When rhombohedral Ba1 N2 Ta1 [R-3m, rhombohedral] is calculated with optB88-vdW, the bulk modulus B_0 is 163 GPa. When rhombohedral As1 Au1 Ba2 [R3m, rhombohedral] is calculated with PET-OMat-S (machine-learned potential), the bulk modulus B_0 is 23 GPa. We ran DFT-PBEsol on Ta3NbV6Al2 [R3m] and found that its bulk modulus B_0 is 192 GPa. When monoclinic Au1 Cu3 O2 [P2, monoclinic] is calculated with DFT-PBEsol, the bulk modulus B_0 is 127 GPa. We ran PET-OMAD-S (machine-learned potential) on cubic Ag1 Ca3 Sr1 [Pm-3m, cubic] and found that its bulk modulus B_0 is 23 GPa. When CsCdP [P63/mmc] is calculated with GAM, the bulk modulus B_0 is 25 GPa. We ran DFT-PBEsol on hcp Ca and found that its bulk modulus B_0 is 18 GPa. Measurements on Ca (Fm-3m) find a bulk modulus of 18.263 GPa (298 K, isothermal). We ran PET-OMAD-S (machine-learned potential) on orthorhombic Pb3 S1 Te3 Zn1 [Amm2, orthorhombic] and found that its bulk modulus B_0 is 34 GPa. We ran PET-OMAD-S+D3(BJ) (machine-learned potential) on trigonal C3 Si2 Ti1 [P3m1, trigonal] and found that its bulk modulus B_0 is 197 GPa. We ran DFT-PBEsol on hexagonal B2 Ba3 Hf3 O12 [P-62m, hexagonal] and found that its bulk modulus B_0 is 140 GPa. When ScHf3C2S2 [P3m1] is calculated with SevenNet-0 (machine-learned potential), the bulk modulus B_0 is 160 GPa. We ran rev-vdW-DF2 on orthorhombic Al3 As1 Ga1 Sb3 [Amm2, orthorhombic] and found that its bulk modulus B_0 is 51 GPa. We ran DFT-HSE06 on rhombohedral Au1 Ba1 [R-3m, rhombohedral] and found that its bulk modulus B_0 is 19 GPa. When hexagonal ordered Mg0.75Cd0.25B2 [P6/mmm, hexagonal] is calculated with BEEF-vdW, the bulk modulus B_0 is 149 GPa. We ran DFT-PBEsol on rhombohedral H2 Hf1 Se1 [R3m, rhombohedral] and found that its bulk modulus B_0 is 115 GPa. When Cu2MnGeSe4 [I-42m] is calculated with DFT-PBEsol, the bulk modulus B_0 is 67 GPa.